Calculated properties

When MnFe2O5 (Cc) is calculated with PBEsol+DMFT at 600 K with no U on the anions, the optical absorption edge of the insulator at α = 5 μm⁻¹ from dynamical mean-field theory is 1.2 eV, the optical absorption coefficient α at λ = 633 nm (DMFT) is 16.3 per μm, the reflectivity at 633 nm (DMFT) is 22 %, the E_g (paramagnetic, DMFT optics) is 1.0 eV and the α_sol (200 nm film, DMFT) is 74 %.